{"compound": "Zn2AuY3", "space_group": "P-3m1, No. 164", "method": "DFT (PBEsol)", "DOS within ~0.2 eV of EF [states/eV per atom]": 0.802, "G_VRH [GPa]": 35.28, "Hill-averaged Young's modulus [GPa]": 91.77, "C11 [GPa]": 129.6, "C12 [GPa]": 53.45, "C13 [GPa]": 48.63}
{"compound": "PdAu", "space_group": "P-6m2, No. 187", "method": "r2SCAN meta-GGA", "DOS within ~0.2 eV of EF [states/eV per atom]": 0.576, "mean carrier speed at the Fermi energy [10⁵ m/s]": 5.473, "G_VRH [GPa]": 41.91, "Hill-averaged Young's modulus [GPa]": 116.2, "C11 [GPa]": 235.1, "C12 [GPa]": 147.0}
{"compound": "CsBr2", "space_group": "C2/m, No. 12", "method": "DFT (PBEsol)", "remark": "without LO-TO splitting", "highest Γ-point phonon frequency [cm^-1]": 222}
{"compound": "Mg4NaPAs2", "space_group": "P4/mmm, No. 123", "method": "PET-MAD-S 1.6+D3(BJ) (machine-learned potential)", "remark": "without LO-TO splitting", "highest Γ-point phonon frequency [cm^-1]": 340}
{"compound": "Au4RbKCs2Se4", "space_group": "Imm2, No. 44", "system": "-2% uniaxial strain along [100]", "method": "HISS", "theoretical minimum vertical band gap [eV]": 3.154}
{"compound": "Pt3Ru", "space_group": "Pm-3m, No. 221", "method": "PET-OMAD-S (machine-learned potential)", "polycrystalline transverse sound velocity [km s⁻¹]": 2.422, "Debye characteristic temperature from elastic data [K]": 330.6}
{"compound": "InGa3Al2P6", "space_group": "P3m1", "method": "DFT (PBEsol)", "C13 [GPa]": 39.61, "C33 [GPa]": 175.4, "C44 [GPa]": 36.32, "νH": 0.267, "estimated Vickers hardness (empirical correlation) [GPa]": 6.775, "speed of sound (longitudinal, polycrystalline) [km s⁻¹]": 6.173}
{"compound": "chalcopyrite zinc tin arsenide", "space_group": "I-42d, No. 122", "system": "-0.8% uniaxial strain along [001]", "method": "HSE06 hybrid DFT", "min. optical phonon freq. at Γ (imag. as negative) [cm^-1]": 66.03}